Computed values

HSE06 (partly with r2SCAN force constants) + T-matrix run on 4H-silicon carbide (#186), substitutional La on the Si site (La_Si), 4H phase, silicon k position, net charge -1 on the defect (remark: not checked against measurements; the defect's scattering is probably a little low; a weak resonance can come from the cell's size; from a small supercell, whose images affect the defect strongly) finished: resonant phonon-scattering frequency = 2.8 THz